First-principles data

* Mn diffusion along the fcc Cu Σ3[1-10](111) STGB: PBEsol (remark: the same calculation in r2SCAN missed its lab check) Em of the substitutional Mn–Cu vacancy pair along [1-10] 0.75 eV, Em of the substitutional Mn–Cu vacancy pair along [11-2] 0.75 eV